Simulation summary

Q: What does transition-state theory on HSE06-D3(BJ)//r²SCAN+rVV10 give for the reaction C6H15OSi* + H2 → C6H16OSi + H* at a full inhibitor layer of butyl(dimethylamino)dimethylsilane (bound by SiMe2(nBu)(NMe2) + H* → SiC6H15* + C2H7N; 2.7 per nm²) on amorphous Al2O3 with 7.2 OH per nm² (1.11 nm² cell, gas at 10 Pa) (remark: r2SCAN+rVV10 missed its lab check on layers' densities and losses; one patch of a glass that a learned potential made; the slab has a lower form)?
A: The base-10 logarithm of the per-site net rate in s⁻¹ at 150 °C, assuming no competing reactions is -19.2, the base-10 logarithm of the per-site net rate in s⁻¹ at 250 °C, assuming no competing reactions is -15.1, the base-10 logarithm of the per-site net rate in s⁻¹ at 350 °C, assuming no competing reactions is -12.3 and the base-10 logarithm of the per-site net rate in s⁻¹ at 450 °C, assuming no competing reactions is -10.2.

Task: estimate the transition-state theory on ωB97M-V//r²SCAN+rVV10 result for the reaction C2H3O2* + H2O → AcOH + OH* at a full inhibitor layer of acetic acid (bound by AcOH + OH* → C2H3O2* + H2O; 6.7 per nm²) on amorphous HfO2 surface with an OH density of 6.7 nm⁻² (A = 1.19 nm², P = 10 Pa) (remark: r2SCAN+rVV10 missed its lab check on layers' densities and losses; a lower path may exist; an unconfirmed saddle; one patch of a glass that a learned potential made; the loss may only thin the layer; the top comes before the co-reactant splits; with estimated vibrations).
Answer: base-10 logarithm of the per-site net rate in s⁻¹ at 150 °C, assuming no competing reactions -6.7, base-10 logarithm of the per-site net rate in s⁻¹ at 250 °C, assuming no competing reactions -4.3, base-10 logarithm of the per-site net rate in s⁻¹ at 350 °C, assuming no competing reactions -2.7 and base-10 logarithm of the per-site net rate in s⁻¹ at 450 °C, assuming no competing reactions -1.7

Q: What does transition-state theory on optB88-vdW//r²SCAN+rVV10 give for the reaction HfCpCl3 → Hf(C5H5)Cl2* + Cl* (HfCpCl3 = trichloro(cyclopentadienyl)hafnium) on distorted bare cubic TaN(100) surface (A = 1.54 nm², P = 10 Pa) (remark: r2SCAN+rVV10 missed its lab check on sticking probabilities; a structure isn't fully relaxed; its electronic state is in doubt; the ideal slab's distortion is peculiar to this cell; the product can fall back, so it assumes a further step that takes 1 s)?
A: The base-10 logarithm of the per-site net rate in s⁻¹ at 150 °C, assuming no competing reactions is -2.0, the base-10 logarithm of the per-site net rate in s⁻¹ at 250 °C, assuming no competing reactions is -1.4, the base-10 logarithm of the per-site net rate in s⁻¹ at 350 °C, assuming no competing reactions is -1.1 and the base-10 logarithm of the per-site net rate in s⁻¹ at 450 °C, assuming no competing reactions is -0.8.

Q: What does transition-state theory on optB88-vdW//r²SCAN+rVV10 give for the reaction LaCp3 → C15H14La* + H* (by C-H scission, on the surface's metal atoms; LaCp3 = tris(cyclopentadienyl)lanthanum) at a full inhibitor layer of butanethiol (bound by BuSH → C4H9S* + ½ H2; 5.6 per nm²), less one molecule per cell, on bare TiN(100) surface (A = 1.78 nm², P = 10 Pa) (remark: not checked against measurements; from a constrained structure, not a true saddle; the final products' energy is unknown; the inhibitors move aside, over an unknown barrier; the reference layer relaxed to a lower form; with estimated vibrations)?
A: The base-10 logarithm of the per-site net rate in s⁻¹ at 150 °C, assuming no competing reactions is -29.2, the base-10 logarithm of the per-site net rate in s⁻¹ at 250 °C, assuming no competing reactions is -23.7 and the base-10 logarithm of the per-site net rate in s⁻¹ at 350 °C, assuming no competing reactions is -20.1.

Q: What does transition-state theory on optB88-vdW//r²SCAN+rVV10 give for the reaction O-[C6H15Si]* + Ru(EtCp)2 → O-Ru(EtCp)* + [C6H15Si]EtCp (Ru(EtCp)2 = bis(ethylcyclopentadienyl)ruthenium) at a full inhibitor layer of (tert-butyl)(dimethylamino)dimethylsilane (bound by SiMe2(tBu)(NMe2) + H* → SiC6H15* + C2H7N; 2.1 per nm²), less one molecule per cell, on amorphous SiO2 surface with an OH density of 4.1 nm⁻² (A = 1.45 nm², P = 10 Pa) (remark: not checked against measurements; from a constrained structure, not a true saddle; one patch of a glass that a learned potential made; the final products' energy is unknown; the slab has a lower form; with estimated vibrations)?
A: The base-10 logarithm of the per-site net rate in s⁻¹ at 150 °C, assuming no competing reactions is -50.3, the base-10 logarithm of the per-site net rate in s⁻¹ at 250 °C, assuming no competing reactions is -41.2 and the base-10 logarithm of the per-site net rate in s⁻¹ at 350 °C, assuming no competing reactions is -35.1.

Q: What does transition-state theory on r²SCAN+rVV10 give for the reaction [C4H9S]* + MoO2Cl2 → Cl* + [C4H9S]MoO2Cl at a full inhibitor layer of butanethiol (bound by BuSH + NH2* → C4H9S* + NH3; 3.4 per nm²) on Si(100)-(2×1) with one Si–NH2 and one Si–H per dimer and all Si–NH2 sites along the same edge of the row (A = 1.18 nm², P = 10 Pa) (remark: not checked against measurements; an unconfirmed saddle; with estimated vibrations)?
A: The base-10 logarithm of the per-site net rate in s⁻¹ at 250 °C, assuming no competing reactions is -11.3, the base-10 logarithm of the per-site net rate in s⁻¹ at 400 °C, assuming no competing reactions is -9.3 and the base-10 logarithm of the per-site net rate in s⁻¹ at 550 °C, assuming no competing reactions is -8.0.

Q: What does transition-state theory on optB88-vdW//r²SCAN+rVV10 give for the reaction [C6H5O]* + MoCl5 → Cl* + [C6H5O]MoCl4 at a full inhibitor layer of phenol (bound by phenol → C6H5O* + H*; 1.7 per nm²) on amorphous Si3N4 with 4.3 NH2 and 4.3 NH per nm² (1.16 nm² cell, gas at 10 Pa) (remark: not checked against measurements; from a constrained structure, not a true saddle; its edge-sharing tetrahedra may be unusually reactive; one patch of a glass that a learned potential made; the slab has a lower form; with estimated vibrations)?
A: The base-10 logarithm of the per-site net rate in s⁻¹ at 250 °C, assuming no competing reactions is -6.3, the base-10 logarithm of the per-site net rate in s⁻¹ at 400 °C, assuming no competing reactions is -4.5 and the base-10 logarithm of the per-site net rate in s⁻¹ at 550 °C, assuming no competing reactions is -4.0.

Q: What does transition-state theory on r²SCAN+rVV10 give for the reaction C2H5O* + H2O → EtOH + OH* at a full inhibitor layer of ethanol (bound by EtOH + OH* → C2H5O* + H2O; 4.5 per nm²) on hydroxylated m-ZrO2(-111) with 4.5 × 10¹⁴ bridging OH/cm² (A = 1.33 nm², P = 10 Pa) (remark: this method missed its lab check on layers' densities and losses; a lower path may exist; other bonds change too)?
A: The base-10 logarithm of the per-site net rate in s⁻¹ at 150 °C, assuming no competing reactions is 0.2, the base-10 logarithm of the per-site net rate in s⁻¹ at 250 °C, assuming no competing reactions is 2.9, the base-10 logarithm of the per-site net rate in s⁻¹ at 350 °C, assuming no competing reactions is 3.2 and the base-10 logarithm of the per-site net rate in s⁻¹ at 450 °C, assuming no competing reactions is 3.1.

Task: estimate the transition-state theory on rev-vdW-DF2//r²SCAN+rVV10 result for the reaction HfCl4 → HfCl3* + Cl* at a full inhibitor layer of imidazole (bound by imidazole → C3H3N2* + ½ H2; 6.1 per nm²) on bare W(110) (1.48 nm² cell, gas at 10 Pa) (remark: not checked against measurements; the inhibitors move aside, over an unknown barrier; the product can fall back, so it assumes a further step that takes 1 s; with estimated vibrations).
Answer: base-10 logarithm of the per-site net rate in s⁻¹ at 150 °C, assuming no competing reactions -22.7, base-10 logarithm of the per-site net rate in s⁻¹ at 250 °C, assuming no competing reactions -21.0 and base-10 logarithm of the per-site net rate in s⁻¹ at 350 °C, assuming no competing reactions -19.8

Task: estimate the transition-state theory on optB88-vdW//r²SCAN+rVV10 result for the reaction Hf(NEtMe)4 → C12H31HfN4* + H* (by C-H scission; Hf(NEtMe)4 = tetrakis(ethylmethylamido)hafnium) on bare cobalt(0001) (A = 1.47 nm², P = 10 Pa) (remark: r2SCAN+rVV10 missed its lab check on sticking probabilities; assumes that the H is carried off; with estimated vibrations).
Answer: base-10 logarithm of the per-site net rate in s⁻¹ at 150 °C, assuming no competing reactions 4.1, base-10 logarithm of the per-site net rate in s⁻¹ at 250 °C, assuming no competing reactions 4.1, base-10 logarithm of the per-site net rate in s⁻¹ at 350 °C, assuming no competing reactions 4.0 and base-10 logarithm of the per-site net rate in s⁻¹ at 450 °C, assuming no competing reactions 4.0

Q: What does transition-state theory on r²SCAN+rVV10 give for the reaction [C6H6N]* + Ir(MeCp)(chd) → MeCp* + [C6H6N]Ir(chd) (Ir(MeCp)(chd) = (1,3-cyclohexadiene)(methylcyclopentadienyl)iridium) at a full inhibitor layer of aniline (bound by aniline → C6H6N* + ½ H2; 5.4 per nm²), less one molecule per cell, on bare copper(111) (A = 1.48 nm², P = 10 Pa) (remark: not checked against measurements; an inhibitor lifts off the surface, over an unknown barrier; from a constrained structure, not a true saddle; includes a rearrangement of the surface; the products lie above the transition state; the top may be a constrained point on the way into the layer; with estimated vibrations)?
A: The base-10 logarithm of the per-site net rate in s⁻¹ at 150 °C, assuming no competing reactions is -25.1, the base-10 logarithm of the per-site net rate in s⁻¹ at 250 °C, assuming no competing reactions is -19.9 and the base-10 logarithm of the per-site net rate in s⁻¹ at 350 °C, assuming no competing reactions is -16.5.

Q: What does transition-state theory on optB88-vdW//r²SCAN+rVV10 give for the reaction [C5H7O2]* + MoCl5 → Cl* + [C5H7O2]MoCl4* at a full inhibitor layer of acetylacetone (enol) (bound by Hacac + OH* → C5H7O2* + H2O; 3.1 per nm²), less one molecule per cell, on amorphous Ta2O5 surface with an OH density of 4.7 nm⁻² (A = 1.27 nm², P = 10 Pa) (remark: not checked against measurements; in the adsorbed product the ligand only bridges to the surface; one patch of a glass that a learned potential made; the product can fall back, so it assumes a further step that takes 1 s; the slab has a lower form; with estimated vibrations)?
A: The base-10 logarithm of the per-site net rate in s⁻¹ at 550 °C, assuming no competing reactions is -7.7.

Task: estimate the transition-state theory on rev-vdW-DF2//r²SCAN+rVV10 result for the reaction RuO4 → RuO4* (between the inhibitors) at a full inhibitor layer of 1-octanethiol (bound by OctSH → C8H17S* + ½ H2; 5.7 per nm²) on bare ruthenium(0001) (A = 1.57 nm², P = 10 Pa) (remark: not checked against measurements; from a constrained structure, not a true saddle; the adsorbed precursor is ionized, so this holds only at about one per cell; the inhibitors move aside, over an unknown barrier; the top may be a constrained point on the way into the layer; with estimated vibrations).
Answer: base-10 logarithm of the per-site net rate in s⁻¹ at 150 °C, assuming no competing reactions -4.9, base-10 logarithm of the per-site net rate in s⁻¹ at 250 °C, assuming no competing reactions -3.8 and base-10 logarithm of the per-site net rate in s⁻¹ at 350 °C, assuming no competing reactions -3.1

Task: estimate the transition-state theory on rev-vdW-DF2//r²SCAN+rVV10 result for the reaction O-H* + MoO2Cl2 → O-MoO2Cl* + HCl at a full inhibitor layer of pyridine (bound by pyridine → C5H4N* + H*; 2.0 per nm²) on Mo native oxide, modeled as a-MoO3 with 4.1 OH/nm² (A = 1.46 nm², P = 10 Pa) (remark: not checked against measurements; a structure isn't fully relaxed; from a constrained structure, not a true saddle; its electronic state is in doubt; one patch of a glass that a learned potential made; with estimated vibrations).
Answer: base-10 logarithm of the per-site net rate in s⁻¹ at 250 °C, assuming no competing reactions 4.2, base-10 logarithm of the per-site net rate in s⁻¹ at 400 °C, assuming no competing reactions 4.1 and base-10 logarithm of the per-site net rate in s⁻¹ at 550 °C, assuming no competing reactions 4.0

Task: estimate the transition-state theory on optB88-vdW//r²SCAN+rVV10 result for the reaction Ru(EtCp)* + H2 → RuH(EtCp)* + H* (with that H on an atom that held the fragment) on Cu2O(100) with 5.6 bridging OH per nm² (a model of copper's native oxide), carrying the product of O-H* + Ru(EtCp)(dmpd) → O-Ru(EtCp)* + Hdmpd (A = 1.43 nm², P = 10 Pa) (remark: not checked against measurements; the precursor's own reaction is doubtful; the product can fall back, so it assumes a further step that takes 1 s).
Answer: base-10 logarithm of the per-site net rate in s⁻¹ at 150 °C, assuming no competing reactions -11.6, base-10 logarithm of the per-site net rate in s⁻¹ at 250 °C, assuming no competing reactions -11.4, base-10 logarithm of the per-site net rate in s⁻¹ at 350 °C, assuming no competing reactions -11.2 and base-10 logarithm of the per-site net rate in s⁻¹ at 450 °C, assuming no competing reactions -11.1

Q: What does transition-state theory on HSE06-D3(BJ)//r²SCAN+rVV10 give for the reaction Si2H6 → SiH2(SiH3)* + H* on Ge(100)-(2×1), with one H on each dimer atom (1.28 nm² cell, gas at 10 Pa) (remark: r2SCAN+rVV10 missed its lab check on sticking probabilities; with estimated vibrations)?
A: The base-10 logarithm of the per-site net rate in s⁻¹ at 150 °C, assuming no competing reactions is -15.9, the base-10 logarithm of the per-site net rate in s⁻¹ at 250 °C, assuming no competing reactions is -12.5, the base-10 logarithm of the per-site net rate in s⁻¹ at 350 °C, assuming no competing reactions is -10.2 and the base-10 logarithm of the per-site net rate in s⁻¹ at 450 °C, assuming no competing reactions is -8.7.